Formula  Symmetry  Theory  Remark  Energy relative to the composition-weighted average of Ba<sub>2</sub>LaTaO<sub>6</sub> and Sr<sub>2</sub>LaTaO<sub>6</sub> in their C2/m forms [meV per atom]
BaSrLaTaO6  Cm  HSE06  doubtful: the cell and its end members may not have kept one structure  5.163